First-principles data

tetragonal CdMg₂O₄Zn (P4/mmm) was studied in HSEsol, where its theoretical bandgap equals 1.75 eV.
Within r2SCAN, In4N3P (P-43m) is found to have an incompressibility of 113 GPa.
cubic W (Im-3m) ((001) in-plane biaxial strain of -1.5%) was studied in WC, where its mean density of states in a window of roughly ±0.2 eV centred on EF equals 0.464 states/eV per atom and its average electron speed at the Fermi level equals 8.213 10⁵ m/s.
rhombohedral Li₂MgO₆Si₂ (R-3) was studied in HSE06@PBE, where its theoretical direct band gap equals 5.575 eV.